Crystal; Symmetry; Case; Functional; Remark; Result
the aqueous cleavage of the Si-O bond of Si(CH2NH2)(OH)2-OSiH3 (a cluster model of a low-k film or a silane's monolayer) by water (helped by H3PO4); -; 3 further explicit waters, etchant at 1 mol/L, an alternative to the lowest path found, associative path; ωB97M-V/C-PCM//B3LYP-D4; this method missed its lab check; Δ‡G at 25 °C (greatest increase from the reactants or any preceding local minimum) 59.5 kJ mol⁻¹
gaseous RhCp(OH2)⁻; -; quartet, in loosely held pieces, anion of: aqua(cyclopentadienyl)rhodium; ωB97X-D3(BJ); -; zero-point energy 2.869 eV
InGaZnO4 in a low-density amorphous state at 5.24 g/cm³; -; "O atom (bonded to 1 In and 2 Ga; 3.34 Å from the defect) at an O vacancy (charge 0; the missing O was bonded to 2 Ga and 1 Zn; nearest metals Zn at 1.5 Å, Ga at 1.5 Å, Ga at 2.6 Å, In at 3.3 Å and In at 3.8 Å)"; r2SCAN; "such values missed their lab check; a learned potential made the glass; includes a lasting rearrangement of the glass"; "¹⁷O quadrupolar coupling constant C_Q 3.84 MHz; η (EFG) 0.79"
diamond-cubic Ge; Fd-3m; Si on Ge's site next to Sn on Ge's site, at the measured lattice, charge 0, C3v symmetry, local vibrational mode: the highest of 2, 2-fold degenerate; r2SCAN; -; harmonic vibrational frequency shift on substituting ³⁰Si for the defect's ²⁸Si -10.4 cm⁻¹